Calculated properties

Crystal, Symmetry, Functional, Remark, Result
BiAsO3, P21/c, DFT-r2SCAN, without LO-TO splitting, highest Γ-point phonon frequency 759 1/cm
RuAsP, Pmn21, DFT-r2SCAN, -, mean Ru on-site force constant 307 N/m; mean As on-site force constant 215 N/m; mean P on-site force constant 231 N/m